Calculated properties

| Compound | Symmetry | Theory | Total magnetic moment per atom [μ_B/atom] |
|---|---|---|---|
| orthorhombic nickel hafnium oxide (Ni2HfO4) | Pnma | r²SCAN+U | 0.00 |